Calculated properties

## RbBiS2 in C2/c
r2SCAN+rVV10 results
volume: 32.2 Å³/atom

## In5Na4Sn29 in F-43m
a learned potential, on a structure that the potential relaxed and DFT didn't results
volume by a learned potential, on a structure that it relaxed and DFT didn't: 35.09 Å³ per atom
formation energy by a learned potential, on a structure that it relaxed and DFT didn't: -0.004 eV per atom
energy above rivals by a learned potential, on a structure that it relaxed and DFT didn't: 72 meV per atom